Within RPBE, Cr at a Σ = 5 (001) twist boundary in bcc Mo (0.99 nm² per solute atom) (remark: only its sign in r2SCAN was checked against measurements) is found to have a Rice-Wang change in the work of separation per solute atom (negative if embrittling) (solute at its most stable site on either fracture surface) of 0.54 eV.
Within GGA-PBEsol, chlorine at the (20-21)[1-210] symmetric tilt grain boundary in hcp ruthenium (0.72 nm² per solute atom) (remark: only its sign in r2SCAN was checked against measurements) is found to have a Rice-Wang change in the work of separation per solute atom (negative if embrittling) (solute left where the cleavage finds it) of -3.72 eV.
zirconium replacing Hf at the (-111) twin boundary in monoclinic HfO2 (q = 0, areal solute density of 1 per 1.32 nm²) was studied in DD-PBE0 (remark: not checked against measurements), where its Rice-Wang change in the work of separation per solute atom (negative if embrittling) (solute left where the cleavage finds it) equals 0.05 eV.